## ZrSnSi2CGe3 [Cm]
PET-MAD-S 1.6 (machine-learned potential) results
remark: without LO-TO splitting
top zone-centre optical mode: 725 cm^-1

## Pt3Au2 [R-3m], under +4.5% shear between [11-20] and [0001]
MACE-MPA-0 (machine-learned potential) results
remark: without LO-TO splitting
top zone-centre optical mode: 153 cm^-1

## MgNi4Sb [F-43m]
PET-OMat-S (machine-learned potential) results
remark: without LO-TO splitting
top zone-centre optical mode: 338 cm^-1

## pyrite-type tin dioxide [Pa-3], uniaxial ε_[111] = +1%, ε_⊥ = 0
DFT (PBEsol) results
remark: without LO-TO splitting
top zone-centre optical mode: 622 cm^-1
experiment: unstrained SnO2 (rutile, P42/mnm): highest zone-centre phonon = 776 cm⁻¹ (single crystal, B2g, Raman)

## ordered Mg0.5Cd0.5S0.75Se0.25 [P3m1]
DFT (r2SCAN) results
remark: without LO-TO splitting
top zone-centre optical mode: 370 cm^-1

## ZrTiAs [I4/mmm], at 15 GPa
MACE-MPA-0 (machine-learned potential) results
remark: without LO-TO splitting
top zone-centre optical mode: 352 cm^-1

## NaBiTe2 [R-3m]
DFT (r2SCAN) results
remark: without LO-TO splitting
top zone-centre optical mode: 143 cm^-1

## Sr2PdCu [R3m], -2% biaxial strain parallel to (11-20)
DFT (PBEsol) results
remark: without LO-TO splitting
top zone-centre optical mode: 207 cm^-1

## Ru4NiAl5 [P4/mmm]
PET-OMat-S (machine-learned potential) results
remark: without LO-TO splitting
top zone-centre optical mode: 348 cm^-1

## stannite-type copper zinc germanium selenide, under +1.8% shear between [001] and [100]
DFT (PBEsol) results
remark: without LO-TO splitting
top zone-centre optical mode: 260 cm^-1

## ordered Ga0.5Al0.5S [P-6m2]
PET-OMAD-S+D3(BJ) (machine-learned potential) results
remark: without LO-TO splitting
top zone-centre optical mode: 502 cm^-1

## Cu2ZnGeTe3S [Cm], +3.6% uniaxial strain along [010]
DFT (PBEsol) results
remark: without LO-TO splitting
top zone-centre optical mode: 301 cm^-1